Computed values

crystal  case  theory  remark  transition-state Ir–C bond length for the bond being broken [Å]  abs(ν_imag) at the TS, rigid slab [cm⁻¹]  q_Bader(ads) at the TS [e]  zero-point energy contribution to the forward activation barrier [eV]
reaction Ir(EtCp)(chd)* → Ir(chd)* + (EtCp)* on Ir(111) precovered with 3.7 NH per nm²  1.61 nm² cell, chd: 1,3-cyclohexadiene  rev-vdW-DF2  the layer has a lower arrangement that the search missed; the search may have missed a lower arrangement of the layer; DFT didn't follow the whole path; the saddle is mainly another motion than the bond's breaking  2.13  48  -0.05  -0.20